DFT results

An In atom (bonded to 4 O; 3.08 Å from the defect) at an O vacancy holding one H (charge -1; as H on metal; the missing O was bonded to 3 In and 1 Ga; nearest metals In at 2.1 Å, Ga at 2.2 Å, In at 2.5 Å, In at 2.7 Å and In at 3.7 Å) in amorphous InGaO_x (In/Ga = 3/1) was studied in HSE06 on r2SCAN geometries (remark: such values missed their lab check, which had only other elements; a learned potential made the glass; it may ionize in a larger cell; metals trap two of the electrons, and in HSE06 such forms are almost never as stable as charge +1), where its QCC C_Q for In-115 equals -250 MHz.
Within LAK on r2SCAN geometries, an In atom (bonded to 4 O; to 5 O without the defect; 2.73 Å from the defect) at an O vacancy holding one H (charge +1; as H on metal; the missing O was bonded to 3 In and 1 Zn; nearest metals In at 2.1 Å, In at 2.3 Å, Zn at 2.4 Å, In at 2.7 Å and Zn at 3.1 Å) in amorphous InGaZnO_x (In/Ga/Zn molar ratio 4/2/3) (remark: such values missed their lab check, which had only other elements; a learned potential made the glass; the sign means little, as η is near 1) is found to have a QCC C_Q for In-115 of -89 MHz.